First-principles data

Q: What does DFT (r2SCAN) give for tetragonal Pb2MgNb2O10 [P4_2/mnm, tetragonal]?
A: The net magnetization is 0.0 μB per atom.

Task: estimate the r²SCAN+rVV10 result for tetragonal Na2Ga2SiSe6 [I4/mcm, tetragonal].
Answer: net magnetization 0.0 μB per atom

Task: estimate the DFT (r2SCAN) result for orthorhombic Sc12Co2IrSnSi2 [Immm, orthorhombic].
Answer: net magnetization 0.0 μB per atom

Q: What does DFT (r2SCAN) give for hexagonal TaCr2 [P6_3/mmc, hexagonal]?
A: The net magnetization is 0.0 μB per atom.

Task: estimate the r²SCAN+rVV10 result for tetragonal Cd3ZnTe4 [I-42m, tetragonal].
Answer: net magnetization 0.0 μB per atom

Q: What does r²SCAN+rVV10 give for monoclinic Ni2V2O7 [C2/m, monoclinic]?
A: The net magnetization is 0.0 μB per atom.

Task: estimate the DFT (r2SCAN) result for monoclinic Y8CuSc7O16(O2)8 [Cm, monoclinic].
Answer: net magnetization 0.0 μB per atom

Q: What does r²SCAN+rVV10 give for Hg4SeS3 [Pmn21]?
A: The net magnetization is 0.0 μB per atom.